Calculated properties

VMo2Mn [F-43m] by HSE06 → bulk modulus 265 GPa
tetragonal PtNiAl2 [I-4m2, no. 119] by PBEsol → bulk modulus 186 GPa
RbNaCdS2 [I-4m2] by PBEsol → bulk modulus 23 GPa
hexagonal ZnCu6Si [P-6m2, no. 187] by PBEsol → bulk modulus 162 GPa
tetragonal BaAu2Zn2 [I4/mmm, no. 139] by HSE12s → bulk modulus 56 GPa
monoclinic Co2SbAsS2 [P2_1, no. 4] by PET-OMat-S+D3(BJ) (machine-learned potential) → bulk modulus 139 GPa
tetragonal MgGa2Zn2 [I4/mmm, no. 139] by PBEsol → bulk modulus 67 GPa
tetragonal ZrWMo [I4mm, no. 107] by PBEsol → bulk modulus 201 GPa